DFT results

1. Zn substituting for In, with H added, near the a-HfO₂/a-In₂O₃ interface, 3.1 angstroms inside the In₂O₃ (amorphous) from interface 1: r2SCAN (remark: one site in one model; its depth differs with its charge; not checked against measurements) binding energy (positive if bound) relative to interstitial H 4.9 Å into the amorphous In2O3 (Fermi level at the CBM of amorphous In2O3) 0.63 eV